Calculated properties

| Compound | Case | Method | Remark | ¹¹⁵In NMR quadrupolar coupling parameter C_Q [MHz] |
|---|---|---|---|---|
| a-InGaZnO4 (low density, 5.53 g/cc) | In atom (bonded to 5 O at 2.04 to 2.39 Å), defect-free, melt-quenched sample 5 | HSE06 on r2SCAN geometries | such values missed their lab check, which had only other elements; a learned potential made the glass | 311 |